DFT results

[HSEsol] InVC2 (11-20) (R3m, rhombohedral), 8.5 Å thin film: calculated smallest valence-to-conduction band gap at the same k-point = 0.959 eV
[PBEsol+D3(BJ)+U] HgZnSSe (R3m, rhombohedral): calculated smallest valence-to-conduction band gap at the same k-point = 0.187 eV